First-principles data

rock salt zinc oxide (001), 8.5 Å thick / PBEsol / EA: 4.4 eV [lab value: ZnO (P63mc): electron affinity = 4.17 eV (from conduction band minimum versus vacuum)]
zinc blende Si₀.₅Ge₀.₅ (110), 7.8 Å film with H-terminated surfaces / LDA / EA: 3.3 eV
Cd2 Hg3 S3 Te3 Zn1 (010) [Cm, monoclinic], 6.5 Å thick / r2SCAN+rVV10 (remark: doubtful: it includes the strain energy of another functional's geometry) / surface formation energy: 0.4 J/m²
Ge1 O4 Zn3 [R3m, rhombohedral] / SevenNet-0 (machine-learned potential) / V/N: 13 Å3/atom